First-principles data

With DFT-HSE06, we obtain for Pd7Al3 [C2/m] a theoretical band gap of 0.00 eV.
With DFT-HSE06, we obtain for Pb2Ca2SbBiSe [I4mm] a theoretical band gap of 0.79 eV.
With rev-vdW-DF2, we obtain for trigonal AlGeS3 [P-31m] (lattice parameters set to InGeS3 values) a theoretical band gap of 1.00 eV.
With r2SCAN+rVV10, we obtain for orthorhombic Ag3CuMo2Te8 [F222] (ε_biax = +2% in the (010) plane, all other strains zero) a theoretical band gap of 0.23 eV.